Simulation summary

Compound, Symmetry, Case, Functional, Remark, CQ(⁹¹Zr) [MHz]
monoclinic ZrO2, P21/c, "Pd on Zr's site, charge +1, spin 1/2, about C1 symmetry, nucleus: Zr with 7 O at 2.05 to 2.36 Å, 2.36 Å from the atom with the most spin", PBEsol on HSE06 geometries, "not checked against measurements; a lower, rearranged state exists", -38.9